First-principles data

Formula, Case, Method, Remark, Length of the new Cl-Hf bond in the product [Å]
amorphous HfO2 with 6.7 F per nm², "ligand transfer F* + SiCl2(CH3)2 → Cl* + SiFCl(CH3)2, which hands Cl to a top Hf atom (originally bonded to 5 F and 1 O), 1.19 nm² cell", r²SCAN+rVV10, "one patch of a glass that a learned potential made; the surface is metastable, as it has a lower form", 2.35